Formula & Space group & System & Theory & Remark & Result \\
\hline
amorphous In-Ga oxide (In:Ga = 1:5) & - & O atom (of a hydroxyl; neighbours Ga at 1.90 Å (which has 4 O), In at 2.27 Å (6 O), In at 2.35 Å (6 O); H at 0.972 Å; 0.97 Å from the defect) at interstitial H (charge +1; as a hydroxyl; nearest metals Ga at 2.3 Å, In at 2.6 Å, Ga at 2.7 Å, In at 2.9 Å and In at 2.9 Å) & r²SCAN & not checked against measurements; a learned potential made the glass; without the cell's charged background, about 0.2 eV higher per unit of positive charge; with the core hole its sign may differ & O 1s binding energy shift in the initial-state approximation, relative to the O mean in the pristine film 1.24 eV; defect-induced initial-state shift in the O 1s binding energy of the same atom 1.50 eV \\
the first transition state in the aqueous cleavage of the Ge-Ge bond of Ge(OGeH3)3-GeH3 (a cluster model of germanium under its native oxide) by HF & - & 3 further explicit waters, etchant at 1 mol/L, associative path; at this point: Ge-F forms and 2 H transfers & ωB97M-V/SMD//B3LYP-D4 & - & Wiberg bond index of the Ge–Ge bond to the leaving group 0.91; IAO atomic charge at the Ge centre 1.30 e; q_IAO(leaving Ge) 0.30 e; Ge-F Wiberg bond order (forming bond) 0.09 \\
amorphous In-Ga-Zn-O (In:Ga:Zn = 2:1:3) & - & O atom (of those within 4 Å) whose 1s level changes most at interstitial H (charge -1) & r²SCAN & such values missed their lab check; a learned potential made the glass; some sites aren't minima in HSE06; some sites include a lasting rearrangement of the glass; most sites probably have a lower form & average magnitude of C_Q = e²qQ/h for ¹⁷O over the 3 sites with a bonding environment of 2 In and 1 Zn 3.78 MHz; mean magnitude of the nuclear quadrupole coupling constant C_Q of ¹⁷O over the 3 sites bonded to 1 In, 1 Ga and 1 Zn 4.58 MHz; mean magnitude of the nuclear quadrupole coupling constant C_Q of ¹⁷O over the 3 sites bonded to 1 In, 1 Ga and 2 Zn 3.26 MHz; average magnitude of C_Q = e²qQ/h for ¹⁷O over the 3 sites with a bonding environment of 1 In and 3 Zn 1.63 MHz \\
elemental rhodium & Fm-3m, No. 225 & random distribution of Zn on the Rh sublattice, 5.8 per 100 lattice sites & LDA on PBEsol geometries & - & Fermi-level DOS per atom 1.2 states/(eV atom) \\